[r2SCAN+rVV10//rev-vdW-DF2] CH2C(C)CC* dissociation into CH2CCC* and C* on Ru(0001) (remark: not checked against measurements): ΔrE for separately adsorbed species = -0.24 eV
[HSE06 ΔSCF on r2SCAN+rVV10 geometries] hydroxylated rutile SnO2(110), with 4.7 terminal OH and 4.7 bridging OH per nm², surface O atom (bonded to Sn, and to Si of the adsorbate; accepting an H bond from O; level with the adsorbate-free surface's top heavy atom) beside the adsorbed product of the step O-H* + SiMe3(NMe2) → O-SiMe3* + HNMe2, coverage 0.78 per nm² (remark: its lab check passed, but had no case like this; the product may have lower forms): O 1s XPS binding energy referred to the vacuum level of the surface before adsorption and calibrated to a single measured peak = 535.70 eV, O 1s CLS relative to the substrate component = -0.33 eV
[ωB97X-D3(BJ)] gaseous Mo(tBu)F5⁻, doublet, anion of: (tert-butyl)pentafluoromolybdenum: lowest Hirshfeld spin population on a single F atom = 0.03, most positive spin population of an individual fluorine atom from Hirshfeld analysis = 0.04
[harmonic transition-state theory on r2SCAN+rVV10//rev-vdW-DF2] the reaction HCN* → CH* + N* on Al/Co-terminated CoAl(110) (remark: the same calculation in rev-vdW-DF2 missed its lab check on barriers; the slab's lower magnetic state isn't used): log10(k1/s⁻¹), forward step, T = 200 °C = -5.1, log10(k1/s⁻¹), forward step, T = 300 °C = -1.9, log10(k1/s⁻¹), forward step, T = 400 °C = 0.3, log₁₀(k_−1/s⁻¹), reverse step, per site with θ = 1 for each reacting adsorbate, T = 300 °C = -2.3, log10 of the reaction probability per gas-surface collision at 300 °C = 0.0
[r²SCAN] Ir substituting for Ta in amorphous Ta40W35Si25, mean of the per-site values (remark: not checked against measurements; a learned potential made the glass; only 2 sites gave a value): substitutional defect formation energy (bulk Ir and bulk Ta reservoirs) = -0.16 eV
[r²SCAN] anatase (titania), N incorporated on the O sublattice, charge -1, C2v symmetry, local vibrational mode: the only one (remark: its lab check passed, but had no case like this; may lie within the host's longitudinal optical band): harm. freq. = 908 1/cm
[r²SCAN] Al at the Σ5 symmetric tilt grain boundary with [001] tilt axis and (210) GB plane in bcc Mo, X_Mo substitutional at the GB, distance to GB plane 0.3 Å, one X atom per 0.89 nm² (remark: this method missed its lab check): E_seg relative to a substitutional site in bulk Mo (negative if bound) = -0.27 eV
[ωB97M-V//ωB97X-D3(BJ)] gas-phase dissociation Hf(EtCp)⁻ → Hf + EtCp⁻ (remark: not checked against measurements; a ground state's spin is unsure; an atom's spin-orbit lowering may be too small): ΔE_diss(0 K) = 2.72 eV
[r2SCAN on r2SCAN+rVV10 geometries] unsupported 4-cation-layer ZrO2 (110) slab cleaved from the tetragonal P42/nmc phase, hkl in the 3.6 × 3.6 × 5.2 Å cell setting, O → 2 F substitution at a coverage of 2 per 26 Å² on each surface (remark: not checked against measurements): bulk energy of the parent phase with respect to monoclinic P21/c bulk = 79.8 meV per cation
[RPBE] copper dialuminide (space group I4/mcm), V_Cu-V_Al divacancy (remark: the same calculation in r2SCAN missed its lab check on diffusion in compounds; a lower path may exist): migration barrier perpendicular to the c axis = 0.66 eV, activation energy for diffusion in the basal plane (formation + migration), stoichiometric crystal at 300 °C = 2.53 eV
[HSE06 (partly with r2SCAN force constants) + T-matrix and Boltzmann transport] zinc blende boron arsenide, N incorporated on the As sublattice, uncharged defects, concentration 1×10^20 cm^-3 (remark: the same calculation in r2SCAN missed its lab check): lattice thermal conductivity at 300 K with defect scattering from the mass difference only = 244 W/(m K), κL (300 K, defect IFC perturbation only) = 314 W/(m K)
[LDA] neodymium-doped Hf0.5Zr0.5O2, monoclinic P21/c polymorph, 18.8% cation-site substitution, 4.69% of O sites vacant as compensation, fully relaxed, single Hf13Zr13Nd6O61 SQS (remark: not checked against measurements; a more distorted form of the stress-free monoclinic phase is lower): minimum pseudocubic lattice parameter = 5.177 Å, pseudocubic lattice parameter bpc, with apc ≤ bpc ≤ cpc = 5.191 Å, max(apc, bpc, cpc) = 5.302 Å